* alpha-cristobalite SiO2 (101) surface carrying 4.9 × 10¹⁴ single silanols/cm², band of the Si-O stretch of OH bonded to Si (one mode per cell) at the reacting site after the step O-MoCl4* + H2S → O-MoCl3(SH)* + HCl (earlier: MoCl5 binds at O-H and loses Cl as HCl), 1.6 nm² cell: PBEsol (remark: the product may have lower forms) d_avg of the bonds involved in the stretching mode 1.640 Å